Computed values

At the r2SCAN level, Pb₂SnTiO₆ (P4mm) (biaxial ε∥ = -2%, (001) plane) shows a calculated direct band gap of 2.614 eV.